Calculated properties

compound & system & functional & remark & thermochemical threshold energy at 0 K [eV] \\
\hline
the gas-phase dissociative electron attachment e⁻ + GeMe3(NCO) → GeMe2(NCO)⁻ + CH3 & - & CCSD(T)//ωB97X-D3(BJ) & not checked against measurements & 1.33 \\
gas-phase dissociative electron attachment e⁻ + GaMe3(NHMe2) → GaMe3⁻ + HNMe2 & - & CCSD(T)//ωB97X-D3(BJ) & not checked against measurements & 1.06 \\
gas-phase dissociative ionization e⁻ + Y(NH2)(NEtMe)2 → Y(NH2)(NEtMe)⁺ (rearranged) + NEtMe + 2 e⁻ & - & ωB97M-V//ωB97X-D3(BJ) & not checked against measurements & 8.68 \\
gas-phase dissociative ionization e⁻ + VH(NHMe)3 → VH(NHMe)2 + NHMe⁺ (rearranged) + 2 e⁻ & - & CCSD(T)//ωB97X-D3(BJ) & not checked against measurements; some of this molecule's thresholds have a large triples correction & 9.36 \\
gas-phase dissociative electron attachment e⁻ + GeMe3(NiPr2) → GeMe2(NiPr2)⁻ + CH3 & - & B2GP-PLYP-D3(BJ)//ωB97X-D3(BJ) & not checked against measurements & 1.90 \\
gas-phase dissociative electron attachment e⁻ + SePhCl → SeCl⁻ + Ph & - & CCSD(T)//ωB97X-D3(BJ) & not checked against measurements & 0.70 \\
gas-phase dissociative ionization e⁻ + W(C2Me2)(CO)5 → W(CO)5 + MeC≡CMe⁺ + 2 e⁻ & C2Me2: 2-butyne & r2SCAN-D4//ωB97X-D3(BJ) & not checked against measurements & 10.34 \\
gas-phase dissociative ionization e⁻ + Ta(OEt)2 → Ta(OEt) + OEt⁺ (rearranged) + 2 e⁻ & - & CCSD(T)//ωB97X-D3(BJ) & not checked against measurements; a ground state's spin is unsure; spin-contaminated & 11.77 \\